Simulation summary

SbAsSe4 (Cm)
functional: B1WC
remark: doubtful: it includes the strain energy of another functional's geometry
alloy formation enthalpy from the C2/m parent compounds AsSe2 and SbSe2: 8.733 meV per atom